Computed values

| crystal | system | functional | remark | ¹⁷O principal hyperfine coupling constant (smallest in magnitude) [MHz] | principal component of A(¹⁷O) with the second-largest magnitude [MHz] | largest-magnitude principal value of the ¹⁷O hyperfine tensor [MHz] | core contribution to the ¹⁷O Fermi contact term [MHz] |
|---|---|---|---|---|---|---|---|
| monoclinic HfO₂ | complex of In replacing Hf and In replacing Hf, charge -1, spin 1/2, about C1 symmetry, nucleus: O with 2 Hf at 2.01 to 2.04 Å and 1 In at 2.22 Å, 2.74 Å from the atom with the most spin | HSE06 | this charge is never the stable one | 1.33 | 1.38 | -17.6 | 5.04 |